cubic IrAgCs2Cl6 in Fm-3m by hybrid DFT (HSE06) → calculated bandgap energy 2.15 eV
Fe4Pt3Pd2 in C2/m, (100) surface, 8.0 Å film by vdW-DF-cx → N(E) within ~0.2 eV of E$_F$ 1.061 states/eV per atom, maximum site-projected spin moment 3.229 μB
Nb4SnC2S in P-6m2 by r2SCAN+SOC (remark: doubtful: it includes the strain energy of another functional's geometry) → E$_f$ -0.76 eV atom⁻¹
UGeTe in #139 by DFT (r2SCAN) → N(E) within ~0.4 eV of E$_F$ 1.040 states/eV per atom, spin polarization around the Fermi energy 72.42 %, maximum site-projected spin moment 2.120 μB; vs observed: ordered moment = 1.5 μB (UGeTe type, for U)
ZrAgZn$_2$ in #225 by hybrid DFT (HSE06) → N(E) within ~0.2 eV of E$_F$ 0.359 states/eV per atom, ⟨v$_F$⟩ 6.532 10⁵ m/s
In$_2$Ge (1 1 0) in #225, 11.9 Å slab by DFT (r2SCAN) → average nearest-neighbor distance 2.892 angstrom, film thickness t from the outermost nuclear positions 9.845 angstrom, minimum atomic pair distance r$_{min}$ 2.820 angstrom
PdIn2 in Fm-3m by DFT-PBEsol → E$_f$ -0.41 eV atom⁻¹
Cu$_8$Ge (1 0 0) in #139, 7.6 Å slab by vdW-DF3-opt1 → N(E) within ~0.2 eV of E$_F$ 0.354 states/eV per atom
ordered Cd$_{0.2}$Zn$_{0.8}$S$_{0.2}$Se$_{0.8}$ in #119 by DFT (LDA) → calculated E$_g$ (direct) 0.831 eV
Sc$_8$AgGa$_2$ (1 1 0) in #12, 8.9 Å slab by DFT (LDA) → N(E) within ~0.2 eV of E$_F$ 1.469 states/eV per atom
Ba$_2$AgGa$_3$ in #69, substitutional Hf on the Ba site (next to 2 Ag and 10 Ga), site fraction 1/8 by HISS → N(E) within ~0.4 eV of E$_F$ 0.378 states/eV per atom
BiSbTe$_3$ in #160, ultrathin sheet, 2 monolayers by hybrid DFT (HSE06) (remark: doubtful) → EA 4.30 eV